Simulation summary

hexagonal In3 Sc5 Sr1 (P63/mcm) was studied in r2SCAN, where its number of 3d electrons per scandium atom in filled states equals 1.8, its DOS-weighted average of E − EF over occupied Sc 3d states equals -1.15 eV, its number of 5s electrons per indium atom in filled states equals 1.3, its DOS-weighted average of E − EF over occupied In 5s states equals -5.71 eV, its number of 5p electrons per indium atom in filled states equals 3.0 and its DOS-weighted average of E − EF over occupied In 5p states equals -1.69 eV.

triclinic F8 Pb2 Re1 (P-1) was studied in r2SCAN+rVV10, where its average net Bader charge per Pb atom equals 1.63 e, its average net Bader charge per Re atom equals 2.55 e and its average net Bader charge per F atom equals -0.73 e.

Within r2SCAN, rhombohedral B1 P1 (R-3m) is found to have an ab-plane hole mass of 0.93 m0 and a mh* along c of 0.12 m0.

orthorhombic O4 Sr1 Tb2 (Pnma) was studied in r2SCAN, where its stiffness coefficient c11 equals 156 GPa, its stiffness coefficient c12 equals 75.3 GPa, its stiffness coefficient c13 equals 54.1 GPa, its stiffness coefficient c22 equals 279 GPa, its stiffness coefficient c23 equals 90.5 GPa and its stiffness coefficient c33 equals 224 GPa.

Within r2SCAN+U, monoclinic F11 O1 V4 (C2) is found to have an oxygen site moment of -0.24 μ_B.

Within r2SCAN+U, SrLa2Cu2O6 (I4/mmm) is found to have a volume of 13.4 Å³ per atom.

Within r2SCAN, monoclinic Ag1 Lu1 O8 W2 (C2/m) is found to have an energy above hull (E_hull) of 0.0 meV/atom, a cohesive energy of 6.27 eV atom⁻¹, a calculated density of 8.70 g/cm^3 and a formation energy per atom including spin-orbit coupling of -2.437 eV atom⁻¹.

monoclinic Bi1 Cs1 Se3 Zn1 (P21/m) was studied in r2SCAN+rVV10, where its formation energy per atom equals -0.89 eV atom⁻¹.

Within r2SCAN+U, rhombohedral Mg1 Mn1 O6 Sc2 (R-3) is found to have a formation energy per atom of -3.08 eV atom⁻¹.

Ag2ZrSe3 (P1) was studied in r2SCAN, where its ∂Eg/∂p equals -35.5 meV/GPa, its theoretical volume deformation potential of the band gap aV equals 1.60 eV and its bulk modulus equals 45.1 GPa.

Ti2Cr3Co (R-3m) was studied in r2SCAN, where its optical reflectivity R at 450 nm equals 58 %, its optical reflectivity R at 550 nm equals 61 %, its optical reflectivity R at 633 nm equals 61 % and its optical reflectivity R at 650 nm equals 61 %.

triclinic Al1 Ga3 Zn1 (P-1) was studied in r2SCAN, where its bulk elastic modulus equals 65 GPa.